Computed values

[r²SCAN+U, by a search for non-collinear orders] double perovskite WMnBa2O6 (space group Fm-3m, cubic): net magnetic moment (non-collinear calculation) = 0.00 μB per formula unit
[DFT-HSE06] Li2CaI4 (space group C2/m): calculated minimum direct energy gap = 5.11 eV
[DFT-PBEsol] Sc6S5 (scandium sulfide) (space group C2/m, monoclinic): average volume per atom = 18.1 A^3/atom
[rev-vdW-DF2] β-TeI: net magnetization = 0.00 μB/atom